Computed values

We ran PBEsol ΔSCF on r2SCAN+rVV10 geometries on a surface Ni atom (bonded to 4 Si, and to C of the adsorbate; 0.1 Å above the adsorbate-free surface's top heavy atom) beside intact adsorbed Co(CO)3(NO) on pristine NiSi(010) in the Pnma setting with b as the smallest lattice parameter (at a coverage of 0.89/nm²) (remark: its lab check passed, but had no case like this; the thin slab distorts; the surface is metastable, as it has a lower form; partly dissociated, with a bond stretched by over 18%; a bond of the surface opens) and found that its Ni 2p3/2 chemical shift referenced to the substrate's own Ni 2p3/2 line is -0.42 eV.